First-principles data

Crystal  System  Theory  Shortest adsorbate-surface Rh-Rh bond length [Å]  Nearest-neighbour C_ads–Rh_surf distance [Å]  Nearest-neighbour O_ads–Rh_surf distance [Å]  Longest intra-adsorbate C-C bond length [Å]  r_max(C–O), adsorbate-internal bonds [Å]  Adsorbate Rh–O bond length [Å]
Rh(CO)(acac) adsorbed on the (211) facet of Rh  acac: acetylacetonate  rev-vdW-DF2  2.62  2.00  2.00  1.51  1.32  2.14